Calculated properties

Calculations on Mn$_{2}$Al in I4/mmm, tetragonal with r²SCAN yield a magnetic moment per atom of 0.00 μB per atom. Calculations on LiZr$_{2}$N$_{3}$ in R3m, rhombohedral with r²SCAN yield a magnetic moment per atom of 0.00 μB per atom. Calculations on Ca$_{7}$AgAl$_{17}$Se$_{32}$ in P1, triclinic with r²SCAN yield a magnetic moment per atom of 0.00 μB per atom. With r²SCAN+rVV10, we obtain for K$_{5}$As$_{4}$ in P2$_{1}$/c, monoclinic (remark: the magnetic order is undecided) a magnetic moment per atom of 0.11 μB per atom. With r²SCAN, we obtain for Cr$_{3}$SnC$_{6}$SbTe$_{2}$ in P2$_{1}$/m, monoclinic (remark: the magnetic order is undecided) a magnetic moment per atom of 0.23 μB per atom. Calculations on CsAcSiO$_{4}$ in Pnma, orthorhombic with r²SCAN yield a magnetic moment per atom of 0.00 μB per atom. With r²SCANh, we obtain for TlCuZn10S12 in P3 a magnetic moment per atom of 0.00 μB per atom. With r²SCAN, we obtain for Zr$_{6}$Cu$_{17}$Al$_{7}$ in Fm$\bar{3}$m, cubic a magnetic moment per atom of 0.00 μB per atom. With r²SCAN, we obtain for In$_{5}$Zr$_{8}$N$_{11}$ in P$\bar{3}$m1, trigonal a magnetic moment per atom of 0.00 μB per atom. With r²SCAN+U, we obtain for Ti$_{2}$W$_{3}$O$_{13}$ in C222$_{1}$, orthorhombic a magnetic moment per atom of 0.00 μB per atom. Calculations on Hf$_{2}$Te in P6$_{3}$/mmc, hexagonal with r²SCAN yield a magnetic moment per atom of 0.00 μB per atom. With r²SCAN, we obtain for InSn$_{4}$Te in R$\bar{3}$m, rhombohedral a magnetic moment per atom of 0.00 μB per atom. Calculations on alpha-PbO2-type germania in Pbcn, orthorhombic with r²SCANh yield a magnetic moment per atom of 0.00 μB per atom. Calculations on BiMoO4Cl in Pca21 with r²SCAN+D4 yield a magnetic moment per atom of 0.00 μB per atom. With r²SCAN, we obtain for Bi$_{2}$O$_{3}$ (bismuth(III) oxide) in P4$_{2}$/n, tetragonal a magnetic moment per atom of 0.00 μB per atom. Calculations on Ti2BN in P63/mmc with r²SCAN yield a magnetic moment per atom of 0.00 μB per atom. With r²SCAN, we obtain for Na$_{2}$CdSiSe$_{4}$ in Pc, monoclinic a magnetic moment per atom of 0.00 μB per atom. With r²SCAN, we obtain for LiYTe$_{2}$ in R$\bar{3}$m, rhombohedral a magnetic moment per atom of 0.00 μB per atom. With r²SCAN+U, we obtain for Ba$_{2}$Ca$_{2}$LaFe$_{5}$O$_{13}$ in Ima2, orthorhombic a magnetic moment per atom of 0.00 μB per atom. Calculations on Ba$_{8}$Hf$_{3}$Ta$_{4}$O$_{24}$ in I4/mmm, tetragonal with r²SCAN yield a magnetic moment per atom of 0.00 μB per atom. With r²SCAN, we obtain for Nb2N3 in Fddd a magnetic moment per atom of 0.00 μB per atom. With B3LYP, we obtain for BiRh$_{15}$(BO$_{3}$)$_{16}$ in R$\bar{3}$, rhombohedral a magnetic moment per atom of 0.00 μB per atom. With r²SCAN+rVV10, we obtain for SrTh$_{3}$RuS$_{3}$ in P4/mmm, tetragonal a magnetic moment per atom of 0.00 μB per atom. With r²SCAN, we obtain for ZrTa$_{2}$SnC$_{2}$ in P$\bar{6}$m2, hexagonal a magnetic moment per atom of 0.00 μB per atom. With r²SCAN, we obtain for Nd$_{3}$MgAlS$_{7}$ in P6$_{3}$, hexagonal (remark: 4f moments left out) a magnetic moment per atom of 0.00 μB per atom. Calculations on Ni$_{7}$Ga$_{2}$O$_{10}$ in Cm, monoclinic with r²SCAN+U yield a magnetic moment per atom of 0.05 μB per atom. With r²SCAN, we obtain for RbBa$_{4}$Nb$_{11}$O$_{22}$ in P4/mmm, tetragonal a magnetic moment per atom of 0.00 μB per atom. With r²SCAN, we obtain for Gd2V2O2Se3 in C2/m a magnetic moment per atom of 0.00 μB per atom. With r²SCAN, we obtain for TcFe$_{2}$Co in Fm$\bar{3}$m, cubic (remark: the magnetic order is undecided) a magnetic moment per atom of 0.00 μB per atom. With r²SCAN, we obtain for ordered SrSmGa$_{0.75}$Al$_{0.25}$O$_{4}$ in C2, monoclinic (remark: 4f moments left out) a magnetic moment per atom of 0.00 μB per atom. With r²SCAN, we obtain for LaCo$_{2}$Al$_{3}$ in Cmcm, orthorhombic a magnetic moment per atom of 0.00 μB per atom. With r²SCAN+rVV10, we obtain for Na$_{3}$Sn$_{2}$GeP$_{3}$ in P31m, trigonal a magnetic moment per atom of 0.00 μB per atom.